Formula, Theory, hop reaction energy (EFS − EIS) [eV], Migration barrier [eV]
"B migration along Si³⁺–O–Si³⁺ at the Si(111)/SiO2 interface (model A, across site 36, Si–O–Si angle 152°)", PET-MAD (a learned potential), 0.0686, 0.749
"a-SiO2 model B O migration step at site 30 (path O-Si(IV)-O, Si-O-Si 128°/138°, strain +8.0%)", "HSE06 (VASP, on relaxed structures, test path: True)", -2.90, 1.34